First-principles data

crystal & symmetry & system & theory & WF [eV] \\
\hline
(021) HgTl$_5$Te$_2$ surface & Pbam & - & r2SCAN & 3.6 \\
Hf2Si & I4/mcm & (211) surface & r2SCAN & 4.2 \\
(10-10) ditungsten nitride surface & P6$_3$/mmc & - & r2SCAN+rVV10 & 5.0 \\
(111) La$_3$TiO surface & Pm-3m & - & r2SCAN+rVV10 & 3.2 \\
(110) Mg$_3$Ag$_4$ surface & I4/mmm & - & r2SCAN & 4.1 \\
(001) Hf$_2$Mo$_2$C$_3$ surface & C2/m & - & r2SCAN & 4.0 \\
(101) Ti$_2$Cu$_3$ surface & P4/nmm & - & r2SCAN+rVV10 & 3.9 \\
(01-18) Hg$_3$In$_4$S surface & R-3m & - & r2SCAN+rVV10 & 4.0 \\
MgNiAl3 & P21/m & (10-1) surface, no spin & r2SCAN & 3.4 \\
β-MoB & Cmcm & (010) surface & r2SCAN & 4.6 \\
(112) pentaniobium trisilicide surface & I4/mcm & - & r2SCAN & 3.7 \\
(210) FeSi-type ZrSb surface & - & - & r2SCAN+rVV10 & 4.3 \\
(40-1) Ca$_4$In$_3$Ge$_4$ surface & C2/m & - & r2SCAN+rVV10 & 3.1 \\
(210) TiRhAs surface & Pnma & - & PBEsol & 4.4 \\
(112) LiTiGa$_6$ surface & P4/mmm & - & r2SCAN & 4.2 \\
(101) Ti$_2$PtGa surface & I4/mmm & - & r2SCAN & 4.1 \\